DFT results

[DD-RSH-CAM] c-silicon, Pt_Si: nearest-neighbour Pt–Si distance, charge state +1 = 2.36 Å, magnitude of the Pt displacement from its lattice site for defect charge +1 = 0.07 Å, nearest-neighbour Pt–Si distance, charge state 0 = 2.32 Å, magnitude of the Pt displacement from its lattice site for defect charge 0 = 0.21 Å
[DD-RSH-CAM] zinc-blende GeSi in F-43m, interstitial Pt (remark: this charge state isn't settled): nearest-neighbour Pt–Si distance, charge state +2 = 2.37 Å, nearest-neighbour Pt–Si distance, charge state 0 = 2.38 Å